Calculated properties

When a cluster of 3 Mo atoms on the bare IrO2(110) surface is calculated with r2SCAN+rVV10 (remark: the thin slab distorts; this method missed its lab check; reactions weren't searched for, so a lower one may exist), the energy of a surface-bond-breaking form relative to the ground-state intact form is -1.74 eV. When a 6-atom Mn cluster on the hydroxylated m-HfO2 (-111) surface, with terminal and bridging OH coverages of 2.3 and 2.3 nm⁻² is calculated with r2SCAN+rVV10 (remark: this method missed its lab check; reactions weren't searched for, so a lower one may exist), the energy of a surface-bond-breaking form relative to the ground-state intact form is -0.85 eV. We ran r2SCAN+rVV10 on a 2-atom Nb cluster on TiN(111) capped by 1 ML NH occupying the N sites of the following layer (remark: an idealized termination; this method missed its lab check; reactions weren't searched for, so a lower one may exist) and found that its energy of a surface-bond-breaking form relative to the ground-state intact form is -1.95 eV. We ran r2SCAN+rVV10 on Pt_6 on β-Si3N4(10-10) (4.5 NH2 nm⁻² and 4.5 NH nm⁻²) (remark: this method missed its lab check; reactions weren't searched for, so a lower one may exist) and found that its energy of a surface-bond-breaking form relative to the ground-state intact form is -0.24 eV.